| compound | symmetry | case | method | remark | result |
|---|---|---|---|---|---|
| Ru(0001)-(2×2)-O (hcp hollow, 1/4 ML) | - | band of the antisymmetric Ti-O stretch of O bonded to three Ru and Ti (mixed with the Ru-O stretch of O bonded to three Ru and Ti; one mode per cell) at the reacting site after the step TiCl4 → TiCl3* + Cl*, simulation cell of 1.0 nm² | r2SCAN+rVV10 | such values missed their lab check in r2SCAN+rVV10; the product may have lower forms | harmonic wavenumber 524 cm-1 |
| ZnEt2 adsorbed on Ge(111), with one H on each top Ge atom | - | associative (non-dissociative) adsorption at 0.80 nm⁻² | HSE06-D3//r2SCAN+rVV10 | not checked against measurements | adsorption energy (negative if bound) -0.54 eV |
| bare Ta(110) surface | - | surface Ta atom (bonded to 10 Ta, and to Ru of the adsorbate; 0.1 Å above the adsorbate-free surface's top heavy atom; one of 2 alike) beside the adsorbed product of the step RuCp2 → Ru(C5H5)* + C5H5*, areal coverage of 0.81 per square nanometer | r2SCAN+rVV10 | the product may have lower forms | shortest bond length Ta-Ta 2.81 Å; longest bond length Ta-Ta 3.39 Å; bond length Ta-Ru (to the adsorbate) 2.77 Å |
| am-InGaZnO$_{4}$ with a surface OH concentration of 6.9 per nm² | - | Sn atom (in C4H13N2OSn; bonded to O and 2 N, and to 3 O of the surface) of the adsorbed product of the step O-Sn(NMe2)3* + H2O → O-Sn(NMe2)2(OH)* + HNMe2 (earlier: Sn(NMe2)4 binds at O-H and loses NMe2 as HNMe2), areal coverage of 0.86 per square nanometer | PBEsol ΔSCF on r2SCAN+rVV10 geometries | not checked against measurements; one small patch, and a learned potential made the glass; the surface is metastable, as it has a lower form; the product may have lower forms | core-level Sn 3d5/2 binding-energy shift (relative to Sn bonded to 4 N in gaseous Sn(NMe2)4) -0.74 eV |
| amorphous Ga2O3 | - | O atom (bonded to 3 Ga; 3.76 Å from the defect) at an O vacancy holding one H (charge -1; as H on metal; the missing O was bonded to 3 Ga; nearest metals Ga at 1.9 Å, Ga at 1.9 Å, Ga at 2.0 Å, Ga at 2.6 Å and Ga at 3.2 Å) | DFT (r2SCAN) | not checked against measurements; a learned potential made the glass; metals trap two of the electrons; without the cell's charged background, about 0.2 eV higher per unit of positive charge; with the core hole its sign may differ | initial-state O 1s binding-energy shift (relative to its element's mean in the defect-free film) -0.08 eV; initial-state O 1s binding-energy shift (relative to the same atom without the defect) 0.13 eV |
| SiO$_{2}$(101) (α-cristobalite, 4.9 F nm⁻²) | - | C atom (in C9H17N2Zr; bonded to 3 H and N; one of 4 alike) of reacted ZrCp(NMe2)3 (split into C9H17FN2Zr (with F from the slab, with no bond to the surface) and C2H6N (on Si)), areal coverage of 0.61 per square nanometer | r2SCAN+rVV10 | other products may be lower | shortest bond length C-H 1.09 Å; longest bond length C-H 1.10 Å; bond length C-N 1.44 Å; height above the adsorbate-free surface's top heavy atom 2.8 Å |
| tantalum silicide (Ta$_{2}$Si) | I4/mcm, #140 | freestanding NW (wire axis ∥ [110], D = 0.65 nm), 18 atoms per unit cell, composition Ta$_{12}$Si$_{6}$ | RPBE on rescaled r2SCAN geometries | not checked against measurements | excess energy over the bulk crystal (0 K) 1.622 eV/atom; excess energy per nominal surface area (0 K) 2.58 J/m² |
| a single Au adatom on Ti(0001) under 3% of biaxial tension | - | - | transition-state theory on PBEsol | not checked against measurements; only a scale, as the barrier is under 3 kT | rate per path of hopping in the easiest direction (250 °C) 1.1e+11 s⁻¹; rate per path of hopping in the easiest direction (400 °C) 2e+11 s⁻¹ |
| ordered Hf$_{0.5}$Zr$_{0.5}$O$_{2}$ | Pc, #7 | Y–Al defect pair (YHf–AlZr), polar orthorhombic phase, Hf and Zr in alternate (001) planes, charge -1, spin 1/2, about C1 symmetry, nucleus: O with 1 Al at 2.00 Å, 1 Zr at 2.06 Å and 1 Hf at 2.17 Å, 2.47 Å from the atom with the most spin | r2SCAN on HSE06 geometries | this charge is never the stable one; in a test radical the isotropic part was over 25% off the all-electron value | isotropic ¹⁷O hyperfine coupling a -28.7 MHz; axial ¹⁷O hyperfine coupling b (A∥ = a + 2b) -20.8 MHz |
| gas-phase dissociative electron attachment e⁻ + GeCl3(OMe) → GeCl2(OMe)⁻ + Cl | - | - | CCSD(T)//ωB97X-D3(BJ) | not checked against measurements | thermochemical threshold energy at 0 K 0.41 eV |
| Al(N(CH$_{3}$)$_{2}$)2Cp adsorbed on NiAl(100) with Al termination | - | - | optB88-vdW//rev-vdW-DF2 | the same calculation in rev-vdW-DF2 missed its lab check on binding energies; an adsorbate's ring lies on the surface, and has nearly left its metal | harmonic free energy of adsorption at 10 Pa (200 °C) -2.59 eV; harmonic free energy of adsorption at 10 Pa (300 °C) -2.20 eV; harmonic free energy of adsorption at 10 Pa (400 °C) -1.82 eV |
| diamond (C) | - | interstitial B (B$_\text{i}$), net charge +1 e | PBEsol (partly with r2SCAN force constants) + T-matrix | not checked against measurements; from a small supercell, whose images affect the defect strongly | lowest resonant phonon-scattering frequency (sharp or broad, from the scattering phase shifts) 8.1 THz |
| amorphous indium gallium oxide with an atomic In:Ga ratio of 1:5 | - | O atom (bonded to 1 In and 2 Ga; 2.08 Å from the defect) at an O vacancy (charge +2; the missing O was bonded to 3 Ga; nearest metals Ga at 1.9 Å, Ga at 1.9 Å, Ga at 2.0 Å, Ga at 3.5 Å and Ga at 3.6 Å) | LAK on r2SCAN geometries | such values missed their lab check; a learned potential made the glass | quadrupole coupling C_Q of ¹⁷O 5.72 MHz |
| 180° wall with an (110) wall plane in the polar o-phase (Pca2_1) of Zr$_{0.75}$Hf$_{0.25}$O$_{2}$ | - | with the tetragonal pattern kept and the polar layers shifted by half a cell, cations ordered with one Hf in each 12-atom cell | r2SCAN+rVV10 | not checked against measurements | calculated band gap (of a single domain, on the supercell's k-mesh) 4.48 eV; calculated band gap (with the walls, on the supercell's k-mesh) 4.40 eV; valence band edge relative to a single domain's 0.07 eV; conduction band edge relative to a single domain's -0.01 eV |
| bare Rh(111) surface | - | C atom (in a molecule with no bond to the surface; bonded to 3 H and C; one of 4 alike) of intact adsorbed SiH3(NiPr2), areal coverage of 1.01 per square nanometer | RPBE ΔSCF on r2SCAN+rVV10 geometries | its lab check passed, but had no case like this; at best metastable, as a reacted form is lower | core-level C 1s binding energy (from the Fermi level, calibrated to one measured line) 284.01 eV |
| reaction Si2Cl6* → 2 SiCl3* on Co/Si-terminated CoSi(100) precovered with 2.6 acac per nm² | - | 1.56 nm² cell, acac: acetylacetonate | rev-vdW-DF2 | a lower path, on which other bonds change too, may exist | Si-Si distance in the transition state (breaking bond) 3.12 Å; magnitude of the transition state's imaginary frequency (rigid slab) 117 cm-1; net Bader charge on the adsorbate in the transition state -1.05 e; zero-point correction to the forward barrier -0.06 eV |